SrCa3Au2 in C2/m was studied in r²SCAN, where its density of states at the Fermi level equals 0.67 per eV per atom.
AgCr2Te4 in #227 was studied in r²SCAN+rVV10, where its density of states at the Fermi level equals 0.37 per eV per atom.
Within r²SCAN, Mg2Pd2Ga3 in C2/m is found to have a Vzz at the Mg nucleus of -1.42 ×10²¹ V/m², an asymmetry parameter η of the Mg EFG tensor of 0.50, a Mg NQCC (absolute value) of 6.82 MHz, a frequency of the uppermost Mg NQR line of 1.96 MHz, a Vzz at the Pd nucleus of -6.15 ×10²¹ V/m² and an asymmetry parameter η of the Pd EFG tensor of 0.93.
Within r²SCAN+rVV10, Br6HTcTl in #1 is found to have a DOS-weighted average of E − E_VBM over occupied H 1s states of -6.17 eV, a Br 4p PDOS per atom integrated over occupied states of 5.3 and a DOS-weighted average of E − E_VBM over occupied Br 4p states of -2.08 eV.
Within r²SCAN+U, CoLa5O16Re3 in #2 is found to have an effective density of states in the valence band at room temperature of 1.8e+20 cm⁻³, a separation of the two highest valence bands in the VBM spin channel of 0.15 eV and an energy spacing ΔE between the α- and β-spin valence-band tops of 0.29 eV.
Within r²SCAN, Mg6YZn6 in #71 is found to have a bulk modulus B of 62 GPa.
Within r²SCAN, IrSnY in #189 is found to have a shear elastic modulus of 44.0 GPa, a modulus of elasticity of 119 GPa, a Poisson's ratio of 0.35, a mass per unit volume of 10.5 g/cm^3, a bulk modulus B of 128 GPa and a universal anisotropy index (5G_V/GR + KV/KR − 6) of 1.4.
Within r²SCAN, CuIr3 in #166 is found to have a CIELAB lightness of 90, an a* of 0.00, a CIE 1976 b* coordinate of 6 and a CIE 1976 a,b chroma of 6.
LiLa2NbO6 in P21/c was studied in r²SCAN, where its shear elastic modulus equals 56.9 GPa, its modulus of elasticity equals 144 GPa, its Poisson's ratio equals 0.27, its mass per unit volume equals 6.10 g/cm^3, its bulk modulus B equals 101 GPa and its universal anisotropy index (5G_V/GR + KV/KR − 6) equals 0.52.
Mn3Co2RuAs3 in Amm2 was studied in r²SCAN, where its stiffness coefficient c11 equals 225 GPa, its stiffness coefficient c12 equals 107 GPa, its stiffness coefficient c13 equals 111 GPa, its stiffness coefficient c22 equals 175 GPa, its stiffness coefficient c23 equals 77.2 GPa and its stiffness coefficient c33 equals 224 GPa.
Cu4Ga3InY2 in #115 was studied in r²SCAN, where its CIELAB lightness equals 75, its a* equals 10, its CIE 1976 b* coordinate equals 5 and its CIE 1976 a,b chroma equals 12.
Tl3CeF6 in P21/c was studied in r²SCAN+U, where its E_hull equals 74 meV/atom and its mass per unit volume equals 6.73 g/cm^3.